formula  case  functional  remark  result
otherwise hydrogen-terminated silicon (001)-(2×1) with one phosphorus atom in the nearest equivalent top site not bonded to the reaction site  reaction Cl* + H* → HCl(g) (recombinative desorption) at the two atoms of one dimer (Si-Cl and Si-H), P left uncapped by H, simulation cell 2.36 nm² in area  RPBE//r2SCAN+rVV10  not checked against measurements; a bare dimer is flat rather than buckled in some state  energy change of reaction, final state = separated products 2.49 eV; ΔE(ads. products), pre-desorption reaction energy 2.65 eV; desorption energy of the gaseous product -0.17 eV
ZrO2 in the polar orthorhombic (Pca2₁) phase with anion-site N (3.12%) and compensating vacancies on 1.56% of the O sites  σ = 0, Zr32O61N2 simulation cell, monodomain, direction 1 = longest axis, direction 3 = +P defined from the fluorite structure  DFT-r2SCAN  not checked against measurements  piezoelectric coefficient e33 -1.09 C/m2; piezoelectric coefficient e31 -1.58 C/m2; piezoelectric coefficient e32 -1.65 C/m2; piezoelectric coefficient e15 -0.23 C/m2; piezoelectric coefficient e24 0.71 C/m2
the gas-phase ion-pair formation e⁻ + TaHF2 → TaHF⁺ + F⁻ + e⁻  -  ωB97M-V//ωB97X-D3(BJ)  not checked against measurements; a ground state's spin is unsure  thermochemical reaction threshold ΔE(0 K) 11.12 eV
gaseous BEtCl2  name: dichloro(ethyl)borane  ωB97M-V without VV10//ωB97X-D3(BJ)  -  dipole moment μ 1.47 D